Q: What does r²SCAN give for LiIn2PS2 (I-4m2)?
A: The lattice thermal conductivity at 300 K, averaged over x, y and z is 15.85 W/mK, the phonon thermal conductivity perpendicular to the c-axis at 300 K is 20.40 W/mK and the mean phonon thermal conductivity κph at 300 K, excluding phonon-isotope scattering is 15.98 W/mK.

Q: What does PET-OMat-S+D3(BJ) (machine-learned potential) give for Al5AsSb4 (I-4) (at 1 GPa)?
A: The lattice thermal conductivity at 300 K, averaged over x, y and z is 28.20 W/mK, the phonon thermal conductivity perpendicular to the c-axis at 300 K is 28.68 W/mK, the c-axis κ_lat at 300 K is 27.23 W/mK and the mean phonon thermal conductivity κph at 300 K, excluding phonon-isotope scattering is 28.62 W/mK.

Q: What does r²SCAN give for SrB2C2 (I4/mcm)?
A: The lattice thermal conductivity at 300 K, averaged over x, y and z is 34.64 W/mK, the phonon thermal conductivity perpendicular to the c-axis at 300 K is 45.10 W/mK, the c-axis κ_lat at 300 K is 13.72 W/mK and the mean phonon thermal conductivity κph at 300 K, excluding phonon-isotope scattering is 37.49 W/mK.

In the lab, unstrained HgTe (F-43m) shows a thermal conductivity of 0.02 W/(cm K).
Task: estimate the PBEsol result for coloradoite (mercuric telluride) (uniaxially strained by -1.5% along [110]) (remark: doubtful: the differences between the cells may be largely numerical noise or rounding).
Answer: lattice thermal conductivity at 300 K, averaged over x, y and z 2.128 W/mK and mean phonon thermal conductivity κph at 300 K, excluding phonon-isotope scattering 2.138 W/mK

Q: What does PET-OMat-S+D3(BJ) (machine-learned potential) give for Pt3CdO6 (Cmmm)?
A: The lattice thermal conductivity at 300 K, averaged over x, y and z is 39.35 W/mK and the mean phonon thermal conductivity κph at 300 K, excluding phonon-isotope scattering is 40.50 W/mK.

Task: estimate the r²SCAN result for lithium orthotantalate (C2/m) (under biaxial strain of -1% in the (001) plane).
Answer: lattice thermal conductivity at 300 K, averaged over x, y and z 7.841 W/mK and mean phonon thermal conductivity κph at 300 K, excluding phonon-isotope scattering 7.867 W/mK

Task: estimate the PBEsol result for ZrAuAl (F-43m) (remark: doubtful).
Answer: lattice thermal conductivity at 300 K, averaged over x, y and z 22.88 W/mK and mean phonon thermal conductivity κph at 300 K, excluding phonon-isotope scattering 23.12 W/mK

Task: estimate the PBEsol result for MgZnSe2 (P-4m2) (SL with (m, n) = (2, 2)).
Answer: lattice thermal conductivity at 300 K, averaged over x, y and z 10.69 W/mK, phonon thermal conductivity perpendicular to the c-axis at 300 K 11.66 W/mK, c-axis κ_lat at 300 K 8.737 W/mK and mean phonon thermal conductivity κph at 300 K, excluding phonon-isotope scattering 11.14 W/mK

Q: What does PET-MAD-S 1.6+D3(BJ) (machine-learned potential) give for InAl2PAs2 (Imm2) (under 1 GPa)?
A: The lattice thermal conductivity at 300 K, averaged over x, y and z is 26.10 W/mK and the mean phonon thermal conductivity κph at 300 K, excluding phonon-isotope scattering is 26.14 W/mK.

Task: estimate the r²SCAN result for CuSiPS (R3m) (remark: doubtful).
Answer: lattice thermal conductivity at 300 K, averaged over x, y and z 16.54 W/mK, c-axis κ_lat at 300 K 12.42 W/mK and mean phonon thermal conductivity κph at 300 K, excluding phonon-isotope scattering 16.76 W/mK

Q: What does PET-MAD-S 1.6 (machine-learned potential) give for Ba2BeN2 (I4/mmm)?
A: The lattice thermal conductivity at 300 K, averaged over x, y and z is 3.361 W/mK, the phonon thermal conductivity perpendicular to the c-axis at 300 K is 3.150 W/mK, the c-axis κ_lat at 300 K is 3.784 W/mK and the mean phonon thermal conductivity κph at 300 K, excluding phonon-isotope scattering is 3.368 W/mK.

Task: estimate the PET-OMAD-S (machine-learned potential) result for Mg4SnGeO8 (F-43m).
Answer: lattice thermal conductivity at 300 K, averaged over x, y and z 17.02 W/mK and mean phonon thermal conductivity κph at 300 K, excluding phonon-isotope scattering 17.56 W/mK